[LDA] antipolar orthorhombic (Pbca) Hf0.5Zr0.5O2 with B on 6.25% of the cation sites and compensating vacancies on 1.56% of the O sites, stress-free, one quasi-random Hf15Zr15B2O63 cell (remark: not checked against measurements): energy referenced to the polar Pca21 structure = -3.9 meV per formula unit
[HSE06] sapphire (Al2O3), substitutional Be on the Al site, most favourable atomic arrangement for each defect charge (remark: not checked against measurements): V_rel (q = 0) = 0.4 Å3
[RPBE//rev-vdW-DF2] the reaction TaBr* + H* → Ta* + HBr* on Si-terminated TaSi2(10-12) (remark: the saddle is mainly another motion than the bond's breaking; the top lies below the separated reactants or products): activation energy Ea (reference: reactants adsorbed separately) = 2.64 eV
[r2SCAN+rVV10] monoclinic (P21/c) HfO2 with In on 12.5% of the cation sites and Ta on 12.5% of the cation sites, stress-free, one quasi-random Hf24In4Ta4O64 cell: ECN(O) = 3.4, mean bond length of oxygen atoms = 2.118 Å
[rev-vdW-DF2] Si2H6(a) → SiH3SiH2(a) + H(a) on the Mo(110) surface with a preadsorbed fluorine density of 10.7 atoms/nm², A = 1.12 nm² (remark: this method missed its lab check on clean surfaces' barriers; the layer rearranges into a higher form than its reference, and a lower one may exist; an adsorbed state may be short-lived; it may split as it lands; the layer has a lower arrangement that the search missed): barrier height from the adsorbed reactant to the transition state = 0.07 eV
[ωB97X-D3(BJ)] the gas-phase reaction Hf(CH3)2Cp2 + Si(OH)(NH2)3 → Hf(OSi(NH2)3)(CH3)2Cp + CpH, second reactant: a molecular model of a silanol on nitride; surface modeled: silicon nitride: ΔrS(298 K, 1 bar) = 20.3 J/(mol K), zero-point vibrational energy contribution to the heat of reaction = -8.4 kJ mol⁻¹
[PBE0-D3(BJ)] gas-phase reaction GaMe2(NHiPr) → GaHMe2 + HN=CMe2 (remark: not checked against measurements; the saddle lies below the separated products): enthalpy of activation at 298 K (one step) = 133.4 kJ mol⁻¹, single-step entropy of the transition state relative to the reactants at 298 K and 1 bar = -13 J/(mol K)
[HSE06 at r2SCAN's lattice] zinc-blende SiGe, H at an interstitial site neighboring H at an interstitial site, an ordered alloy, charge 0, C2v symmetry: H–H bond length at the defect (64-site supercell, single k-point) = 0.766 Å
[HSE06 ΔSCF on r2SCAN+rVV10 geometries] β-Si3N4(0001) termination carrying 6.0 OH + 6.0 NH per nm², Si atom (in C3H9Si; bonded to 3 C, and to O of the surface) of the adsorbed product of the step O-H* + SiMe3(NMe2) → O-SiMe3* + HNMe2, surface coverage 0.67 nm⁻² (remark: its lab check passed, but had no case like this; the surface is metastable, as it has a lower form; the product may have lower forms): Si 2p3/2 binding energy (referenced to the vacuum level of the adsorbate-free surface, calibrated to one measured line) = 106.53 eV, Si 2p3/2 core-level shift with respect to the substrate line = -0.62 eV
[r2SCAN+rVV10//rev-vdW-DF2] SiICH2CHCH2(ads) → SiCH2CHCH2(ads) + I(ads) on Ni-terminated δ-Ni2Si(100) (axes b < a < c) (remark: the same calculation in rev-vdW-DF2 missed its lab check): barrier height from the adsorbed reactant to the transition state = 0.09 eV
[r2SCAN molecular dynamics] (0001)-oriented graphite, one impact of a neutral 5 eV Ar atom, impact at 60° to the surface normal on a slab at 0 K, incoming line at perpendicular distances of 1.42 and 1.17 Å from two uppermost C atoms, depth positive below the highest host atom and negative above (remark: the total energy wasn't well conserved; one trajectory, not a mean): instantaneous slab kinetic energy (t = 72.8 fs) = 0.49 eV, instantaneous slab kinetic energy (t = 88.4 fs) = 0.53 eV, instantaneous slab kinetic energy (t = 104 fs) = 0.54 eV, instantaneous slab kinetic energy (t = 119.6 fs) = 0.52 eV, instantaneous slab kinetic energy (t = 150.7 fs) = 0.51 eV, instantaneous slab kinetic energy (t = 166.3 fs) = 0.55 eV
[B2GP-PLYP-D3(BJ)//ωB97X-D3(BJ)] gas-phase DEA channel TaCl2(NH2) + e⁻ → TaCl2⁻ + NH2 (remark: not checked against measurements; a ground state's spin is unsure): thermodynamic energy threshold E_thr at 0 K = 2.92 eV
[r2SCAN] Ba-doped m-HfO2 (P21/c), 6.25 cat% Ba, with 3.12% compensating O vacancies, epitaxially strained to the (001) plane of the polar phase at 0% biaxial strain, in its own lowest-energy orientation, single Hf30Ba2O62 SQS (remark: not checked against measurements): mean static dielectric constant at fixed strain = 19.0, strain-clamped static relative permittivity normal to the film, longest cell axis out of plane and unique twofold axis in plane = 16.2, orientationally averaged ε∞ = 4.51, lowest principal low-frequency permittivity at constant strain, electronic plus ionic = 15.8, intermediate principal low-frequency dielectric constant at constant strain, ionic plus electronic = 20.5, maximum principal value of the clamped static dielectric tensor (constant strain) = 20.7
[HSE06 on r2SCAN geometries] amorphous-phase InGaZnO4, Zn atom (bonded to 4 O at 1.93 to 2.07 Å), quenched structure 4, no defects (remark: such values missed their lab check; a learned potential made the glass): ⁶⁷Zn quadrupolar coupling constant C_Q = 17.7 MHz
[r2SCAN ΔSCF on r2SCAN+rVV10 geometries] Ru(0001) (clean surface), P atom (bonded to 3 H, and to Ru of the surface) of intact adsorbed PH3, surface coverage 0.99 nm⁻² (remark: not checked against measurements; at best metastable, as a reacted form is lower): work-function-corrected P 2p3/2 binding energy shift vs. P with 3 bonded H neighbours in PH3 vapour (Φ of the adsorbate-free surface added) = -1.34 eV, initial-state P 2p3/2 CLS vs P bonded to 3 H in PH3(g), after adding Φ of the adsorbate-free surface = 1.89 eV, screening contribution to the P 2p3/2 binding energy shift with respect to P bound to 3 H in gaseous PH3, with the work function of the adsorbate-free surface added = -3.23 eV
[r2SCAN] the Ti-terminated rock-salt TiN(111) / MnP-type NiSi(010) junction, listed from the bottom up, matched at 15:4 surface cells, strained by up to 3%, each crystal's close-packed rows turned from the last one's by 6° (remark: an idealized interface): areal net Bader charge density of the lower TiN slab = 7.1 e/nm², net Bader charge per area of the upper NiSi = -7.1 e/nm²